DFT-r2SCAN run on hexagonal LiO (P63/mmc), Bi substituting for Li (site 2 of 2), 1 in 16 (remark: doubtful: the moment doesn't fit the electron count, so bands are partly filled on this k-mesh) finished: total spin moment ms of the cell = 0.713 Bohr magnetons, largest local magnetic moment (spin contribution) = 0.407 Bohr magnetons
DFT-PBEsol run on t-HfO2, cobalt at the hafnium position, 25% Co-doped finished: total spin moment ms of the cell = 4.921 Bohr magnetons, largest local magnetic moment (spin contribution) = 2.975 Bohr magnetons
DFT-r2SCAN run on A-type Y2O3, molybdenum at the yttrium position, substitution level 1/12 finished: total spin moment ms of the cell = 3.002 Bohr magnetons
AK13 run on In7AlP4As4 (Cmm2), neutral phosphorus vacancy (next to 4 In), supercell of 32 atoms (remark: doubtful) finished: total spin moment ms of the cell = 0.335 Bohr magnetons, largest local magnetic moment (spin contribution) = 0.058 Bohr magnetons
r2SCAN+rVV10 run on Cu2HgSiS4 (Pmn2_1), titanium at the mercury position, substitution level 1/4 finished: total spin moment ms of the cell = 1.997 Bohr magnetons, largest local magnetic moment (spin contribution) = 1.488 Bohr magnetons
HSEsol run on FeNb2S6, selenium at the sulfur position (site 1 of 3) in a sheet, substitution level 1/18 finished: total spin moment ms of the cell = 7.997 Bohr magnetons, largest local magnetic moment (spin contribution) = 2.997 Bohr magnetons
r2SCAN+D3(BJ) run on AgCu2BiF8 (I-4), neutral fluorine vacancy (site 1 of 2), supercell of 24 atoms finished: total spin moment ms of the cell = 3 Bohr magnetons, largest local magnetic moment (spin contribution) = 0.686 Bohr magnetons
BEEF-vdW run on BaAl4O7 (C2/c), neutral aluminum vacancy (site 2 of 2), supercell of 48 atoms finished: total spin moment ms of the cell = 3 Bohr magnetons, largest local magnetic moment (spin contribution) = 0.667 Bohr magnetons
MGGAC run on huanzalaite (MgWO4), antimony at the tungsten position, substitution level 1/4 finished: total spin moment ms of the cell = 1 Bohr magnetons, largest local magnetic moment (spin contribution) = 0.309 Bohr magnetons
DFT-PBEsol run on BeV2O6 (C2), neutral V interstitial, 36-atom cell finished: total spin moment ms of the cell = 5 Bohr magnetons
DFT-r2SCAN run on In3AsS3 (P1), tin at the arsenic position, substitution level 1/4 (remark: doubtful: the moment doesn't fit the electron count, so bands are partly filled on this k-mesh) finished: total spin moment ms of the cell = 0.667 Bohr magnetons, largest local magnetic moment (spin contribution) = 0.112 Bohr magnetons
DFT-PBEsol run on BaScAgS2Se (Cmcm), cobalt at the silver position, substitution level 1/6 finished: total spin moment ms of the cell = 2 Bohr magnetons, largest local magnetic moment (spin contribution) = 1.570 Bohr magnetons
DFT (LDA) run on Y2ZrO5 (C2/c), nitrogen at the oxygen position (site 3 of 3), substitution level 1/20 finished: total spin moment ms of the cell = 1 Bohr magnetons, largest local magnetic moment (spin contribution) = 0.491 Bohr magnetons
LDA+U run on UPbO4 (Pbcm), gallium at the lead position, substitution level 1/4 finished: total spin moment ms of the cell = 1 Bohr magnetons, largest local magnetic moment (spin contribution) = 0.417 Bohr magnetons
DFT-PBEsol run on K2NaYI6 (R3), tellurium at the iodine position (site 2 of 2), substitution level 1/18 finished: total spin moment ms of the cell = 1 Bohr magnetons, largest local magnetic moment (spin contribution) = 0.522 Bohr magnetons
DFT-r2SCAN run on zinc-blende BP, bromine at the phosphorus position, substitution level 1/27 (remark: doubtful: the moment doesn't fit the electron count, so bands are partly filled on this k-mesh) finished: total spin moment ms of the cell = 0.666 Bohr magnetons, largest local magnetic moment (spin contribution) = 0.050 Bohr magnetons